[HSE06 on r2SCAN geometries] amorphous In-Zn mixed oxide with a molar In-to-Zn ratio of 1:2, O atom (bonded to 2 In and 3 Zn; 3.29 Å from the defect) at interstitial H (charge -1; as H on metal; nearest metals In at 1.9 Å, In at 2.0 Å, Zn at 2.8 Å, In at 2.9 Å and Zn at 3.1 Å) (remark: such values missed their lab check; a learned potential made the glass; usually not the lowest form at this charge): ¹⁷O quadrupolar coupling constant C_Q = -2.96 MHz
[LAK on r2SCAN geometries] amorphous multicomponent oxide with In, Ga and Zn cations in a mole ratio of 5:1:6, O atom (bonded to 3 In and 1 Zn; 3.11 Å from the defect) at interstitial H (charge -1; as H on metal; nearest metals Zn at 1.7 Å, In at 1.9 Å, Zn at 2.2 Å, Zn at 3.3 Å and In at 3.5 Å) (remark: such values missed their lab check; a learned potential made the glass; usually not the lowest form at this charge; the sign means little, as η is near 1): ¹⁷O quadrupolar coupling constant C_Q = -1.51 MHz
[LAK on r2SCAN geometries] amorphous In-Ga oxide (In:Ga = 1:2), O atom (bonded to 3 In and 1 Ga; 3.09 Å from the defect) at an O vacancy with two H 3.5 and 4.1 Å away (charge 0; as two H on metals; the missing O was bonded to 1 In and 2 Ga; the metals nearest to the vacant site are Ga at 2.0 Å, In at 2.0 Å, Ga at 2.3 Å, In at 3.0 Å and In at 3.5 Å) (remark: such values missed their lab check; a learned potential made the glass): ¹⁷O quadrupolar coupling constant C_Q = 3.05 MHz
[r2SCAN with semicore states] amorphous multicomponent oxide with In, Ga and Zn cations in a mole ratio of 10:1:1, O atom (bonded to 3 In at 2.01 to 2.11 Å), quenched sample no. 7, free of defects (remark: such values missed their lab check; a learned potential made the glass): ¹⁷O quadrupolar coupling constant C_Q = -2.07 MHz
[LAK on r2SCAN geometries] amorphous In-Zn mixed oxide with a molar In-to-Zn ratio of 2:1, O atom (bonded to 3 In and 1 Zn at 2.03 to 2.34 Å), quenched sample no. 8, free of defects (remark: such values missed their lab check; a learned potential made the glass): ¹⁷O quadrupolar coupling constant C_Q = 2.83 MHz
[LAK on r2SCAN geometries] amorphous multicomponent oxide with In, Ga and Zn cations in a mole ratio of 3:1:1, O atom (bonded to 3 In and 1 Ga; 2.77 Å from the defect) at an O vacancy holding two H (charge +2; as one H on metal and a hydroxyl; the missing O was bonded to 4 In; nearest metals In at 2.1 Å, In at 2.5 Å, In at 2.6 Å, In at 3.1 Å and In at 3.7 Å) (remark: such values missed their lab check; a learned potential made the glass): ¹⁷O quadrupolar coupling constant C_Q = -2.60 MHz
[HSE06 on r2SCAN geometries] amorphous Ga-Zn oxide (Ga:Zn = 1:1), O atom (bonded to 2 Ga and 1 Zn; 2.78 Å from the defect) at an O vacancy (charge +2; the missing O was bonded to 2 Ga and 1 Zn; nearest metals Zn at 1.6 Å, Ga at 2.2 Å, Ga at 2.6 Å, Zn at 3.2 Å and Ga at 3.3 Å) (remark: such values missed their lab check; a learned potential made the glass; includes a lasting rearrangement of the glass): ¹⁷O quadrupolar coupling constant C_Q = 4.70 MHz
[HSE06 on r2SCAN geometries] amorphous multicomponent oxide with In, Ga and Zn cations in a mole ratio of 1:3:2, O atom (bonded to 2 Ga and 1 Zn; to 1 Ga and 2 Zn without the defect; 2.62 Å from the defect) at an O vacancy with one H 2.1 Å away (charge -1; as H on metal; the missing O was bonded to 1 In, 1 Ga and 1 Zn; the metals nearest to the vacant site are Zn at 1.5 Å, Ga at 1.6 Å, In at 2.4 Å, Ga at 3.1 Å and Zn at 3.3 Å) (remark: such values missed their lab check; a learned potential made the glass; the structure isn't a minimum in HSE06; metals trap two of the electrons, and in HSE06 such forms are almost never as stable as charge +1): ¹⁷O quadrupolar coupling constant C_Q = 5.81 MHz